First-principles data

Compound; Space group; Case; Theory; Result
Hf8N5; P-4m2; -; r2SCAN; "a 4.485 Å; c-axis lattice parameter 9.139 Å; density ρ 13.53 g/cc; average nearest-neighbor distance 2.207 Å; smallest first-neighbour distance of hafnium 2.148 Å; largest Hf–ligand distance in the first coordination shell 2.342 Å"
TiVSi2; Cmmm, #65; at 8 GPa; PBE; "a 3.426 Å; b 4.153 Å; c-axis lattice parameter 7.388 Å; density ρ 4.896 g/cc; average nearest-neighbor distance 2.494 Å; smallest first-neighbour distance of titanium 2.570 Å"
TaWSe4; P-6m2; -; rVV10; E_f -0.58 eV atom⁻¹
GaAl2N3; P-3m1; -; PET-OMAD-S (machine-learned potential); cell volume per atom 8.7 Å^3/atom